Computed values

Crystal, Case, Method, Remark, Result
aqueous-phase reaction of OH⁻ with Si(SiH₃)F₂-SiH₃ (Si cluster model) that breaks the Si-Si bond, "explicit solvation by 3 further H2O, 1 mol dm⁻³ etchant, associative mechanism as an alternative to the lowest route found", ωB97M-V/SMD//B3LYP-D4, this method missed its lab check, Gibbs energy barrier at 25 °C (largest rise from the reactants or any minimum reached first) 43.7 kJ/mol
the reaction CH3CCH3* → CH3CCH2* + H* on Al-terminated γ-TiAl(110), -, optB88-vdW//rev-vdW-DF2, the same calculation in rev-vdW-DF2 missed its lab check, activation barrier from the adsorbed reactant 1.05 eV